- ScSn3Bi5 (space group P-6m2): r2SCAN+rVV10 magnetization M 0.00 μB per atom
- rhombohedral GeMo<sub>2</sub>N<sub>4</sub> (space group R3m, rhombohedral): r²SCAN magnetization M 0.00 μB per atom
- hexagonal thorium nitride (space group P-6m2, hexagonal): r²SCAN magnetization M 0.19 μB per atom
- hexagonal ThMn<sub>3</sub>Ni<sub>2</sub> (space group P6/mmm, hexagonal): r²SCAN magnetization M 0.00 μB per atom
- monoclinic AuVSe<sub>3</sub> (space group P2<sub>1</sub>/m, monoclinic): r2SCAN+rVV10 (remark: the magnetic order is undecided) magnetization M 0.22 μB per atom
- LaBiFe2O6 (space group Pmn21): r²SCAN magnetization M 0.00 μB per atom
- SnSe3 (space group P21/m): r2SCAN+rVV10 magnetization M 0.00 μB per atom
- monoclinic Ni<sub>2</sub>IrO<sub>5</sub> (space group C2/c, monoclinic): r2SCAN+U magnetization M 0.29 μB per atom
- orthorhombic Ni<sub>3</sub>Pd<sub>11</sub>Sb<sub>2</sub> (space group Pmmn, orthorhombic): r²SCAN (remark: the magnetic order is undecided) magnetization M 0.15 μB per atom
- hexagonal CoRhBi (space group P6<sub>3</sub>/mmc, hexagonal): r2SCAN+rVV10 magnetization M 0.00 μB per atom
- K2Ni2(PO4)3 (space group P212121): r²SCAN (remark: the magnetic order is undecided) magnetization M 0.00 μB per atom
- monoclinic NaTlMgTiNbTe<sub>5</sub> (space group Pm, monoclinic): r²SCAN (remark: the magnetic order is undecided) magnetization M 0.11 μB per atom
- Fe4Ge3 (space group P-3m1): r²SCAN (remark: the magnetic order is undecided) magnetization M 0.70 μB per atom
- AuSn5Ge (space group R-3m): r²SCAN magnetization M 0.00 μB per atom
- rhombohedral zinc orthosilicate (space group R-3, rhombohedral): HSE06 magnetization M 0.00 μB per atom
- tetragonal MgAl<sub>3</sub>O (space group P4/mmm, tetragonal): r²SCAN magnetization M 0.00 μB per atom
- cubic NbGa<sub>4</sub> (space group Im-3m, cubic): r²SCAN magnetization M 0.11 μB per atom
- In2MoO5 (space group P21/c): r2SCAN+U magnetization M 0.00 μB per atom
- cubic Hf<sub>3</sub>Cr<sub>2</sub>GaN (space group Fd-3m, cubic): r²SCAN magnetization M 0.00 μB per atom
- tetragonal Zr<sub>2</sub>VSi (space group P4<sub>2</sub>/n, tetragonal): r²SCAN magnetization M 0.00 μB per atom
- hexagonal YGa<sub>3</sub>O<sub>6</sub> (space group P6<sub>3</sub>/mmc, hexagonal): r²SCAN magnetization M 0.00 μB per atom
- orthorhombic Sb<sub>2</sub>Po<sub>2</sub>Se (space group Pnma, orthorhombic): r2SCAN+D4 magnetization M 0.00 μB per atom
- trigonal ZnInSbTe (space group P3m1, trigonal): r2SCAN+rVV10 magnetization M 0.00 μB per atom
- rhombohedral Ca<sub>2</sub>PdZrO<sub>6</sub> (space group R-3, rhombohedral): r²SCAN magnetization M 0.00 μB per atom
- rhombohedral ScSiTe<sub>3</sub> (space group R-3, rhombohedral): r2SCAN+rVV10 magnetization M 0.00 μB per atom
- rhombohedral Cs<sub>12</sub>BaI<sub>14</sub> (space group R-3, rhombohedral): r²SCAN magnetization M 0.00 μB per atom
- Ca3Zn2S5 (space group Pmn21): r²SCAN magnetization M 0.00 μB per atom
- triclinic ScTi<sub>3</sub>N<sub>5</sub> (space group P-1, triclinic): r²SCAN magnetization M 0.00 μB per atom
- rhombohedral YV<sub>5</sub>Co<sub>3</sub> (space group R-3m, rhombohedral): r²SCAN (remark: the magnetic order is undecided) magnetization M 0.43 μB per atom
- orthorhombic bismuth indate (space group Cmc2<sub>1</sub>, orthorhombic): r²SCAN magnetization M 0.00 μB per atom
- tetragonal zinc aluminum sulfide (space group I-4, tetragonal): r²SCAN magnetization M 0.00 μB per atom
- hexagonal ZnTa<sub>2</sub>N<sub>4</sub> (space group P6<sub>3</sub>mc, hexagonal): r²SCAN magnetization M 0.00 μB per atom